Within rev-vdW-DF2, the band of the Si-O stretch of OH bonded to La and Si (mixed with the Si-O stretch of OH bonded to Si; one mode per cell) at the reacting site before the step La-O-H* + HfCl4 → La-O-HfCl3* + HCl (earlier: LaCp3 binds at O-H and loses Cp as CpH, then H2O replaces the grafted group's Cp with OH, releasing CpH (twice)) on α-cristobalite SiO2(101) with 4.9 single silanols per nm² (1.6 nm² cell) (remark: such values missed their lab check in r2SCAN+rVV10; other bonds also changed, which the equation doesn't show) is found to have a harmonic frequency ω of 860 1/cm.